- Si(110) surface with all other surface sites capped by H, reaction Cl* + H* → HCl(g) (recombinative desorption) at two bonded surface atoms (Ge-Cl and Ge-H), A = 1.25 nm² per surface cell: transition-state theory on RPBE//r2SCAN+rVV10 (remark: r2SCAN+rVV10 missed its lab check on barriers; the products lie above the transition state) log₁₀ of the first-order rate constant for barrier crossing at 400 °C, in s⁻¹ 0.6, log₁₀ of the first-order rate constant for barrier crossing at 600 °C, in s⁻¹ 3.5, log₁₀ of the first-order rate constant for barrier crossing at 800 °C, in s⁻¹ 5.4, log₁₀ of the first-order rate constant for barrier crossing at 1000 °C, in s⁻¹ 6.6
- amorphous InGaZnO4 generated with a cooling rate of 270 K/ps, O atom (bonded to 2 In and 2 Zn; 3.88 Å from the defect) at an O vacancy holding one H (charge +1; as H on metal; the missing O was bonded to 2 In and 2 Ga; nearest metals Ga at 1.9 Å, In at 2.2 Å, Ga at 2.6 Å, In at 2.8 Å and In at 3.5 Å): r2SCAN meta-GGA (remark: such values missed their lab check; a learned potential made the glass) ¹⁷O quadrupole coupling constant (C_Q) -2.38 MHz, η_Q 0.61
- fluorinated silicate glass (SiOF) containing 7 at.% F (Si36F8O68 cell), reaction Si-F + H2O → Si-OH + HF of one molecule with one Si-F bond, at one 1.58 Å Si–F bond selected for a low product energy, attacked Si coordinated by 1 F and 3 O, leaving F by 1 Si: transition-state theory on r2SCAN+rVV10 (remark: not checked against measurements; the glass is a bond-switching model; may be several orders of magnitude too high; no tunnelling or back reaction) decadic logarithm of the rate coefficient in s⁻¹ for a molecule in the site neighbouring the bond at 25 °C -14.0, log10 of the reaction rate per bond in s⁻¹ at 25 °C, in equilibrium with the gas at 1 bar -14.0
- gas-phase ion-pair formation e⁻ + AsMe2(SMe) → AsMe(SMe)⁺ + CH3⁻ + e⁻: r2SCAN-D4//ωB97X-D3(BJ) (remark: not checked against measurements) thermodynamic energy threshold E_thr at 0 K 9.60 eV
- bare TiN(100), full inhibitor layer of HCOOH (bound by HCOOH → CHO2* + ½ H2), 1.78 nm² cell, 5.6 molecules per nm²: optB88-vdW//r2SCAN+rVV10 (remark: r2SCAN+rVV10 missed its lab check on layers' densities and losses; its electronic state is in doubt) average ΔE of reaction per molecule -2.37 eV, energy change on re-adsorption of the most loosely bound inhibitor molecule -2.28 eV
- amorphous SiO2 with a surface OH density of 4.1 nm⁻², band of the Hf-Cl stretch of Cl bonded to Hf (mixed with the torsion of OH bonded to Si; one mode per cell) at the reacting site before the step O-H* + O-HfCl3* → (O)2HfCl2* + HCl (earlier: HfCl4 binds at O-H and loses Cl as HCl), in-plane cell area of 1.5 nm²: GGA-PBEsol (remark: not checked against measurements; one small patch, and a learned potential made the glass; less sure, as it couples to atoms that were held) absolute IR intensity A per cell (E-field perpendicular to the surface) 18 km/mol
- SrNi4Sn2 in I4/mcm, no. 140, after r2SCAN structural relaxation: HSE06 + Boltzmann transport with a constant mean free path (remark: the same calculation in r2SCAN missed its lab check) ordinary Hall effect (OHE) coefficient in a weak a-axis magnetic field at 295 K (negative for electrons) -0.433 ×10⁻¹⁰ m³/C, normal Hall coefficient at 295 K in a weak magnetic field parallel to c (negative for n-type conduction) -1.57 ×10⁻¹⁰ m³/C, directionally averaged low-field Hall coefficient R_0 at T = 295 K -0.812 ×10⁻¹⁰ m³/C
- α-Ga2O3 in R-3c, Na on Ga's site, charge -2, no free-carrier scattering, 1e20 defects/cm³, 300 K, relaxation-time approximation: PBEsol (partly with r2SCAN force constants) + T-matrix and Boltzmann transport (remark: the same calculation in r2SCAN missed its lab check on dopants that give free carriers; the defect's scattering is probably a little low) phonon frequency at 50% cumulative lattice thermal conductivity 2.4 THz, phonon mean free path at 50% cumulative thermal conductivity 66 nm
- a-In–Ga–Zn–O with cation ratio In:Ga:Zn = 1:3:6, Zn atom (bonded to 5 O; 3.51 Å from the defect) at an O vacancy holding one H (charge -1; as H on metal; the missing O was bonded to 1 In, 1 Ga and 2 Zn; nearest metals Ga at 1.9 Å, Zn at 2.0 Å, Zn at 2.3 Å, In at 2.9 Å and Zn at 3.5 Å): r2SCAN meta-GGA (remark: not checked against measurements; a learned potential made the glass; it may ionize in a larger cell; metals trap two of the electrons, and in HSE06 such forms are almost never as stable as charge +1; without the cell's charged background, about 0.2 eV higher per unit of positive charge; with the core hole its sign may differ) initial-state ΔBE(Zn 1s) vs. the Zn mean in the defect-free film -0.05 eV, initial-state Zn 1s core-level binding energy shift relative to the same atom in the defect-free structure -0.15 eV
- H/Si(001)-(2×1) surface, reaction Ga(CH3)3(g) + H* → Ga(CH3)2* + CH4(g) (exchange with a surface group; the two bonds swap partners) at a surface Si atom, in-plane supercell area of 2.36 nm²: rev-vdW-DF2//r2SCAN+rVV10 (remark: not checked against measurements) adsorption energy prior to reaction (negative values indicate binding) -0.44 eV, energy of reaction ΔE_r (reactants and products both separated) -0.95 eV, energy change on going from infinitely separated reactants to surface-bound products, before any desorb -1.09 eV, gaseous product desorption energy 0.14 eV
- wurtzite zinc monoxide, (Cu_Zn + H_i) complex, q = +1, S = 1/2, approximate Cs symmetry: HSE06 hybrid DFT total spin-up minus spin-down population of the Cu atoms 0.71 electrons, total spin-up minus spin-down population of the H atoms -0.01 electrons, total spin-up minus spin-down population of the O atoms 0.28 electrons, total spin-up minus spin-down population of the Zn atoms 0.01 electrons
- aqueous reaction CH3C(O)OOH + H14F2Si10 (SMILES F[Si]1(F)[SiH]2[SiH2][SiH]3[SiH2][SiH]([SiH2]2)[SiH2][SiH]1[SiH2]3) → CH3COOH + H14F2OSi10 (SMILES F[Si]1(F)O[SiH]2[SiH2][SiH]3[SiH2][SiH]([SiH2]2)[SiH2][SiH]1[SiH2]3), 1 molar in pure water, molecules treated as undissociated, explicit solvent omitted: LC-ωPBE-D3(BJ)/SMD//B3LYP-D4 (remark: checked against only a few measurements) Gibbs free energy of reaction at 25 °C -512.7 kJ/mol
- the sublimation 1/2 Ga2(C7H8NO)2(Me)4(s) → GaC9H14NO(g) (C7H8NO has SMILES CC([O-])c1ccccn1), molecular crystal, space group P2/c, 2 formula units per primitive cell: rev-vdW-DF2 (remark: this method missed its lab check on differences between like compounds; this functional's sublimation energies depend on the pseudopotentials) ΔE_sub (static, no vibrations) 117.0 kJ/mol, enthalpy of sublimation at 298 K, estimated as the static sublimation energy minus 2RT 112.1 kJ/mol
- the gas-phase dissociative electron attachment e⁻ + SeCl(NH2) → Se(NH2)⁻ + Cl: CCSD(T)//ωB97X-D3(BJ) (remark: not checked against measurements) thermodynamic energy threshold E_thr at 0 K 1.13 eV
- pristine Ru(0001), reaction Hf(NEtMe)4 → C12H31HfN4* + H* (by C-H scission; Hf(NEtMe)4 = tetrakis(ethylmethylamido)hafnium) at a full inhibitor layer of butylphosphonic acid (bound by BuPO3H2 → PC4H10O3* + ½ H2; 5.7 per nm²), less one molecule per cell,, A = 1.57 nm² per cell: r2SCAN+rVV10 (remark: not checked against measurements; from a constrained structure, not a true saddle; the reference layer relaxed to a lower form) energy of the transition state with respect to the separated reactants 2.68 eV, E_a from the adsorbed state 3.37 eV, ΔE_TS, inhibited minus uninhibited surface, each at its best site 6.14 eV
- (110)-oriented PdAl surface in P2_13, no. 198, outer planes as cut: Pd/AlPd/Al/Al at depths of 0.0/0.7/1.4/1.8 Å: r2SCAN+rVV10//rev-vdW-DF2 (remark: not checked against measurements) surface energy γ 2.18 J m⁻²
- the asymmetric 70° grain boundary (1 -1 0)/(5 -1 -12) in C11b MoSi2: r2SCAN meta-GGA excess volume per unit interface area 0.16 Å, minimum Si-Si distance 2.37 Å, minimum Si-Mo internuclear distance 2.44 Å, minimum Mo-Mo distance 2.69 Å
- one Pd atom on substrate-free graphene with a V_6 hole (one C6 ring removed) and one F attached to each of its 6 rim atoms: HSE06+rVV10 on r2SCAN+rVV10 geometries (remark: not checked against measurements) E_b for penetration through the sheet, from the landing site 2.29 eV
- HfF4(100), ligand transfer F* + Hacac → acac* + HF, which hands acac to a top Hf atom (originally bonded to 6 F), 1.52 nm² cell: r2SCAN+rVV10 (remark: this method missed its lab check on barriers) intrinsic activation energy (relative to the adsorbed reactant) 0.64 eV, E_TS − E_separated reactants -1.46 eV, reverse barrier from the adsorbed products 0.21 eV, effective activation energy E_a,eff (largest uphill climb from any state to a later one, desorption included) 0.95 eV
- gas-phase reaction SiCl(NH2)3 → Si(NH2)3 + Cl: a collision-limit estimate on ωB97M(2)//PBE0-D3(BJ) (remark: not checked against measurements) log10 k_∞ (s⁻¹), upper bound, 200 °C -38.1, log10 k_∞ (s⁻¹), upper bound, 300 °C -28.5, log10 k_∞ (s⁻¹), upper bound, 400 °C -21.7
- boron monoarsenide in F-43m, no. 216, substitutional Sn solute on the B site at a coherent (111) twin boundary, rotational twin, q = +1, referenced to the corresponding bulk site on the polar fault's low-energy side: r2SCAN (VASP) (remark: not checked against measurements; uncertain by about 0.005 eV from the potential step across the fault) site energy E_site in hexagonal (ABA) stacking at a distance of 1.1 Å from the central plane of the fault in the anion-face direction -0.139 eV, E_site at d = 1.7 Å from the fault center (cation-face side, cubic layer) -0.064 eV, E_site (cubic stacking, 3.8 Å from the fault midplane toward the anion face) 0.015 eV, E_site at d = 4.5 Å from the fault center (cation-face side, cubic layer) 0.027 eV, E_site (cubic stacking, 6.6 Å from the fault midplane toward the anion face) 0.000 eV
- HfSiO4 in I41/amd, Zr on Hf's site: r2SCAN with HSE06 band edges (remark: may be too deep; such peaks were too low in GaN) vertical emission energy for radiative hole capture by the -1 state 5.80 eV
- gas-phase reaction Zr(MeCp)2Me(OMe) + NH3 → Zr(MeCp)2Me(NH2) + MeOH: PBE0-D3(BJ) (remark: not checked against measurements) enthalpy change of the reaction at 298 K 65.2 kJ/mol, reaction entropy at a temperature of 298 K and a pressure of 1 bar 7 J/(mol K)
- Mn-doped orthorhombic Pbcn HfO2 with 3.12% of cation sites doped and charge-compensating O vacancies on 1.56% of O sites, fully relaxed, single Hf31MnO63 SQS: r2SCAN meta-GGA (remark: not checked against measurements) energy difference from the polar Pca2_1 phase, E − E(Pca2_1) 37.1 meV per formula unit
- neutral O atom interacting with a neutral Fe atom in vacuum, most stable electronic state found, E = 0 for the dissociated atoms: scalar-relativistic MP2 (remark: not checked against measurements) E_int at R = 0.9 Å 33.74 eV, E_int at R = 1 Å 17.62 eV, E_int at R = 1.3 Å -1.203 eV, E_int at R = 1.4 Å -1.914 eV
- native oxide of tungsten, modeled as amorphous WO3 with 4.1 OH per nm², reaction Ru(tmm)(CO)3 → C7H5O3Ru* + H* (by C-H scission; Ru(tmm)(CO)3 = tricarbonyl(trimethylenemethane)ruthenium), A = 1.46 nm² per cell: r2SCAN+rVV10 (remark: this method missed its lab check on barriers; one patch of a glass that a learned potential made) E_a from the adsorbed state 1.95 eV, energy of the transition state with respect to the separated reactants 1.24 eV
- reaction SiH3(NiPr2)(g) + e⁻ → SiH3⁻(g) + NiPr2(g): B2GP-PLYP-D3(BJ)//ωB97X-D3(BJ) (remark: not checked against measurements) thermodynamic energy threshold E_thr at 0 K 2.49 eV
- substitutional Ti at the Ta site 4.0 Å below the Al-terminated Al3Ta(110) surface: rev-vdW-DF2 height h of Ti above the top atoms of the bare surface -3.98 Å, off-centre displacement of the titanium atom 0.00 Å, distance from the titanium atom to its nearest aluminum neighbor 2.70 Å, Bader charge on Ti 0.73 e, maximum relaxation distance of any host atom 0.02 Å
- wurtzite Zn0.67Mg0.33O with Ce on 2.08% of the cation sites and compensating vacancies on 2.08% of the cation sites, stress-free, one quasi-random Zn30Mg16CeO48 cell: HSE06 hybrid DFT (remark: not checked against measurements) static dielectric constant perpendicular to c at fixed strain 7.91, static dielectric constant along c at fixed strain 8.73
- gaseous Zn(NEtMe)⁻, singlet, anion of: (ethylmethylamido)zinc: ωB97X-D3(BJ) zero-point energy 2.919 eV
- F-43m InAs containing 5.6×10²⁰ cm⁻³ of Be_In defects (3.12% of In sites), neutral dopant repeated periodically, cell clamped at the dopant-free r2SCAN+rVV10 lattice, SO coupling ignored: LAK on r2SCAN geometries (remark: not checked against measurements) relative band velocity at E_F (doped/undoped, with the dopant-array band-folding correction) 0.97, spectral weight of the unfolded band at the Fermi surface 98 %, contribution of beryllium orbitals to the band on the Fermi surface (FS) 0.4 %, band weight on replaced host atom (undoped, at FS) 0.8 %
- O vacancy occupied by two H in amorphous In-Ga-Zn oxide with In:Ga:Zn = 2:1:3, over 7 sampled electron-trap-capable sites, E_C − E_F = 0 eV: HISS (remark: a learned potential made the glass; not checked against measurements) fraction of sites with thermodynamically stable charge state +2 100 %